* HgI2, two-dimensional structure: BEEF-vdW conduction band minimum below the vacuum level 4.66 eV
* rhombohedral Mg3Rh3Ge (space group R-3m), Mg-site Zn (ZnMg), 1 out of 12: r2SCAN+rVV10 energy of substitution 0.09 eV
* AuTlSb (space group Pna21), neutral Tl vacancy (site 2 of 2), 24-atom cell: DFT-PBEsol DOS near E_F (about ±0.4 eV) 0.330 states/eV per atom
* tetragonal Sr2Cu4InGe3 (space group P-4m2), neutral Ge monovacancy (VGe) (4-fold site), periodic cell with 30 atoms: DFT-r2SCAN mean outward relaxation of the nearest neighbours around the defect 0.209 angstrom, largest atomic shift in the host crystal 0.235 angstrom
* orthorhombic Co6Ga5Ge (010) (space group Cmmm), 18.1 Å thick film: DFT-PBEsol average nearest-neighbor distance ⟨d_NN⟩ 2.420 angstrom, film thickness (nucleus to nucleus) 16.68 angstrom, minimum atomic pair distance r_min 2.321 angstrom
* tetragonal AgIn2AsTe2 (space group I-4m2): DFT-PBEsol (remark: doubtful: it relaxed to a cell whose proportions differ from the given one's by over 8%) c44 22.50 GPa, Poisson's ratio ν_H in the Hill approximation 0.342, polycrystalline P-wave velocity 3.459 km s⁻¹, polycrystalline shear wave velocity 1.694 km s⁻¹, Debye temperature from elastic constants 179.6 K
* rhombohedral Sc2BiSe (11-20) (space group R3m), 5.8 Å thick film: DFT-PBEsol WF 3.87 eV
* tetragonal CaCu6As2 (space group P4/mmm), neutral Cu antisite on the As site (CuAs), 36-atom simulation cell, with respect to the elemental phases: DFT-r2SCAN E_form 0.96 eV
* rhombohedral CoNi2Cu (11-20) (space group R-3m), 6.2 Å thick film: DFT-HSE06 (remark: doubtful: the run may have ended in a false, metastable or unconverged electronic or spin state) DOS near E_F (about ±0.2 eV) 0.214 states/eV per atom, electron spin polarization in an energy window around E_F 8.64 %, largest atomic spin magnetic moment 2.279 Bohr magnetons
* tetragonal Ga4NAs2Sb (space group I-42m), N-site O (ON), 1 out of 4: DFT-PBEsol energy of substitution -1.44 eV
* orthorhombic VOF2 (space group Imm2): LDA+U magnetic moment per atom 0.25 Bohr magnetons per atom
* tetragonal DyAgSb2 (101) (space group P4/nmm), 7.9 Å thick film: DFT-PBEsol surface formation energy 0.88 J/m^2
* cubic CaZnSn (space group F-43m), neutral Zn monovacancy (VZn), periodic cell with 24 atoms: DFT-r2SCAN mean outward relaxation of the nearest neighbours around the defect -0.110 angstrom, largest atomic shift in the host crystal 0.356 angstrom
* tetragonal GaAs (100) (space group P42/mnm), 13.8 Å thick film: DFT-r2SCAN surface formation energy 0.46 J/m^2; vs measured: GaAs (zinc-blende, F-43m): surface energy = 0.86 J/m² ((110) face)
* tetragonal LaOs2Cu2C (space group P4/mmm): DFT-PBEsol calculated band gap 0.00 eV
* rhombohedral Ca2Pd3Ag (space group R-3m), neutral Ag antisite on the Pd site (AgPd), periodic cell with 24 atoms: vdW-DF2 DOS near E_F (about ±0.4 eV) 0.379 states/eV per atom
* NbNi2Al3 (space group P4/mmm), neutral Nb vacancy, 24-atom cell: DFT-PBEsol DOS near E_F (about ±0.4 eV) 0.473 states/eV per atom
* HfW2TiO8 (space group Immm), (001) surface, 6.9 Å film: PET-OMat-S (machine-learned potential) surface formation energy 0.85 J/m^2
* CuTa2O6 (space group P-1), (100) surface, 3.6 Å film: DFT-HSE06 (remark: not the ground state) conduction band minimum below the vacuum level 4.15 eV
* hexagonal V2GaC (space group P63/mmc): PET-OMat-S (machine-learned potential) cell volume per atom 12.0 Å³ per atom
* monoclinic ordered Mg1.5Cd0.5SnO4 (space group C2/m), neutral Sn monovacancy (VSn), periodic cell with 28 atoms: DFT-HSE06 calculated maximum gap around the Fermi energy 1.269 eV, calculated gap between the highest occupied and lowest unoccupied levels 0.000 eV, total spin moment per cell 4 Bohr magnetons, largest atomic spin magnetic moment 0.802 Bohr magnetons
* monoclinic WSnS2Te2 (space group Cm), Te-site As (AsTe) (9-fold site), 1 out of 12: r2SCAN+rVV10+SOC (remark: doubtful: the cells may differ in a second way, such as a distortion that only some of them made, so their differences needn't come from the stated change) DOS near E_F (about ±0.4 eV) 0.343 states/eV per atom
* Y8CoIr3Pd2 (space group Pm): PET-OMat-S (machine-learned potential) enthalpy of formation -0.70 eV/atom
* orthorhombic MgCdZnTe3 (010) (space group Imm2), 6.7 Å thick film: DFT-HSE06 calculated band gap 2.57 eV
* ScSbSeTe2, two-dimensional structure: DFT-PBEsol conduction band minimum below the vacuum level 4.29 eV
* monoclinic Li2TlAlSe4 (space group C2): B1WC calculated band gap 2.51 eV
* Pt5Se7Te3 (space group P1), Br substituting for Te (site 3 of 3), 1 in 6: rVV10 DOS near E_F (about ±0.4 eV) 0.376 states/eV per atom
* BaCaGe (space group Pnma), (100) surface, 4.2 Å film: WC surface formation energy 0.70 J/m^2
* tetragonal Ta3Au (110) (space group P4/mmm), 7.1 Å thick film: mBEEF DOS near E_F (about ±0.2 eV) 0.945 states/eV per atom
* tetragonal BaCu2InS4 (space group I-42m), neutral In antisite on the Ba site (InBa), 32-atom simulation cell, with respect to the elemental phases: DFT-r2SCAN E_form 4.51 eV
* tetragonal LiAgAl2Se4 (space group I-4), neutral Se monovacancy (VSe), 32-atom simulation cell, with respect to the elemental phases: r2SCAN+D4 E_form 3.57 eV
* tetragonal Rb2TcCl2Br4 (101) (space group I4/mmm), 17.5 Å thick film: DFT-PBEsol calculated band gap 0.00 eV